| compound | symmetry | system | theory | root-mean-square displacement of Au along one axis at 298 K by r2SCAN [Å] |
|---|---|---|---|---|
| Sc<sub>2</sub>Au | Pnma | element: Au | r2SCAN, harmonic | 0.09 |